a-HfO2 functionalized with OH at 6.7 groups/nm², surface Hf atom (bonded to 6 O, and to F of the adsorbate; 3.8 Å below the adsorbate-free surface's top heavy atom) beside intact adsorbed HfF4, coverage 0.84 per nm² by r2SCAN on r2SCAN+rVV10 geometries (remark: one small patch, and a learned potential made the glass) => ground-state partial charge on Hf from Bader analysis 2.62 e, Bader charge of Hf with the core hole (hole charge included) 2.78 e
HZO [Pc], vacancy on the zirconium sublattice, polar orthorhombic phase, Hf and Zr in alternate (001) planes, charge -4, atom: Hf with 7 O at 1.98 to 2.29 Å, 3.4 Å from the defect by r2SCAN => ground-state q_Bader(Hf) 2.62 e, Hf Bader charge variation ΔQ with respect to the perfect lattice -0.04 e